rearranged form of bare monoclinic HfO2(001), then modified (O replaced by 2 Cl: 2.8 per nm²), recoil ejection of HfCl from the surface, kick along the outward normal to the group HfCl as a whole with ligands that it shared with its neighbours, which has 4 Hf-O, 1 Hf-Cl and 1 Cl-Hf bonds to the surface and whose Hf lies 3.39 Å below the highest atom, 1.06 nm² cell at 0 K
functional: r2SCAN molecular dynamics
remark: not checked against measurements
outward kinetic energy left to the HfCl2O once it has escaped (estimated after a recoil of 29.64 eV): 14.03 eV